Task: estimate the r2SCAN result for an In atom (bonded to 5 O; 3.93 Å from the defect) at an O vacancy (charge +2; the missing O was bonded to 1 In, 1 Ga and 2 Zn; nearest metals Ga at 2.2 Å, In at 2.4 Å, Zn at 2.7 Å, Zn at 2.9 Å and Ga at 3.3 Å) in a-InGaZnO₄ obtained at a quenching rate of 270 K ps⁻¹ (remark: not checked against measurements; a learned potential made the glass; without the cell's charged background, about 0.2 eV higher per unit of positive charge; with the core hole its sign may differ).
Answer: initial-state ΔBE(In 1s) vs. the In mean in the defect-free film -0.23 eV and ΔEB(In 1s, initial state) with respect to the same site in the defect-free cell 0.11 eV

Q: What does PBEsol on HSE06 geometries give for the O–In complex (Oᵢ–In_Si) in silicon (charge 0, spin 1/2, about Cs symmetry, nucleus: Si with 4 Si at 2.35 to 2.36 Å, 7.47 Å from the atom with the most spin)?
A: The Voronoi spin population of the atom is 0.027 electrons.

Q: What does HSE06 give for a Li interstitial in α-quartz silica [P3₂21] (charge 0, spin 1/2, about C1 symmetry, nucleus: O with 2 Si at 1.62 to 1.71 Å, 1.71 Å from the atom with the most spin) (remark: this charge is never the stable one; its structure isn't quite that of the measured centre)?
A: The ¹⁷O principal hyperfine coupling constant (smallest in magnitude) is -90.5 MHz, the ¹⁷O A-tensor eigenvalue of intermediate magnitude is -92.9 MHz, the largest-magnitude principal value of the ¹⁷O hyperfine tensor is -160 MHz and the core contribution to the ¹⁷O Fermi contact term is 16.6 MHz.

Q: What does r2SCAN+rVV10//rev-vdW-DF2 give for CH₃O* dissociation to HCHO* + H* at the (10-15) surface of ruthenium (remark: the same calculation in rev-vdW-DF2 missed its lab check)?
A: The intrinsic activation energy of the surface step, from the adsorbed reactant is 0.52 eV.

Q: What does PBEsol ΔSCF on r2SCAN geometries give for Bi on the Hf site in monoclinic hafnia (charge +1, atom: Hf with 7 O at 2.04 to 2.28 Å, 3.5 Å from the defect) (remark: such values missed their lab check, which had only other elements; the frozen core may make Hf's shifts 10 to 20% too large)?
A: The ΔBE(Hf 4f) vs. defect-free bulk is 0.22 eV.

Task: estimate the r2SCAN+rVV10 result for 2-atom Pd nucleus on a Cu(100) substrate (most stable flat-lying geometry).
Answer: smallest Pd-Pd separation within the cluster 2.68 Å, shortest interatomic distance to Cu in the surface 2.46 Å, total Bader charge of the cluster -0.51 e, Hirshfeld-partitioned net spin moment on the supported cluster 0.0 μB and adhesion energy relative to the free cluster frozen in its supported geometry (positive = bound) 6.83 eV

Q: What does rev-vdW-DF2 give for BH₃* on Mo(111)?
A: The ZPE change on adsorption is 0.04 eV, the total net Bader charge summed over the adsorbate atoms is -0.83 e, the work function change upon adsorption at one adsorbate per 1.2 nm² is 0.04 eV and the largest harmonic frequency of the adsorbed species is 1781 cm-1.

Q: What does r2SCAN molecular dynamics give for one impact of a neutral 4 eV Xe atom on bare Pt(111) (incident at 45° from the normal, on a line that passes 1.37 Å from Pt at the top and 0.74 Å from Pt at the top, slab at 0 K, depths below the host's highest atom, negative above it) (remark: one trajectory, not a mean)?
A: The shortest projectile–atom distance in the 1.3 fs snapshot is 4.46 Å, the shortest projectile–atom distance in the 27.2 fs snapshot is 4.05 Å, the shortest projectile–atom distance in the 53.7 fs snapshot is 3.71 Å, the shortest projectile–atom distance in the 80.2 fs snapshot is 3.30 Å, the shortest projectile–atom distance in the 107.3 fs snapshot is 2.73 Å and the shortest projectile–atom distance in the 136.3 fs snapshot is 2.29 Å.

Q: What does RPBE//r2SCAN+rVV10 give for the reaction Si* + F* + H2(g) → SiH* + HF(g) at a top Si atom (originally bonded to 3 N and 1 F) on F/NH-terminated β-Si₃N₄(0001) (6.0 F/nm², 6.0 NH/nm²) (surface unit cell of 1.50 nm²) (remark: not checked against measurements)?
A: The ΔE_rxn for the ligand-uptake step is 1.26 eV.

Task: estimate the r2SCAN+rVV10 result for the band of the O-H stretch of weakly hydrogen-bonded OH bonded to two Al (3 modes per cell) at the reacting site after the step O-H* + HfCl4 → O-HfCl3* + HCl on hydroxylated α-Al₂O₃(0001) surface with 15.3 bridging OH groups per nm² (1.4 nm² supercell) (remark: such values missed their lab check in r2SCAN+rVV10; the product may have lower forms).
Answer: harmonic wave number of the lowest-energy mode in the band 3708 cm-1, harmonic wave number of the uppermost mode in the band 3738 cm-1, ν̃_harm (E ⊥ surface) 3727 cm-1 and harmonic vibrational frequency (E ∥ surface) 3721 cm-1

Q: What does transition-state theory on rev-vdW-DF2//r2SCAN+rVV10 give for the reaction SiH2Cl2(g) → SiH2Cl* + Cl* (dissociative adsorption; SiH2Cl goes to the C atom and Cl to the Si atom) at the two atoms of one dimer (bare Si and bare C) on H-terminated Si(001)-(2×1) except at the reaction site (surface cell area 2.36 nm²) (remark: r2SCAN+rVV10 missed its lab check on barriers)?
A: The log rate (base 10, s⁻¹ per free site) with the gas at 1 Torr as the initial state, at 400 °C is 3.2, the log rate (base 10, s⁻¹ per free site) with the gas at 1 Torr as the initial state, at 600 °C is 2.8, the log rate (base 10, s⁻¹ per free site) with the gas at 1 Torr as the initial state, at 800 °C is 2.7, the log rate (base 10, s⁻¹ per free site) with the gas at 1 Torr as the initial state, at 1000 °C is 2.6, the base-10 logarithm of the rate constant (s⁻¹) at 400 °C, with the adsorbed state as the initial state is 11.3 and the base-10 logarithm of the rate constant (s⁻¹) at 600 °C, with the adsorbed state as the initial state is 11.5.